Computed values

crystal	space group	method	remark	ΔE_mix vs. P6/mmm MgB2 and P6/mmm CdB2 [meV/atom]
MgCd3B8	P6/mmm	LAK	doubtful: it includes the strain energy of another functional's geometry	23.19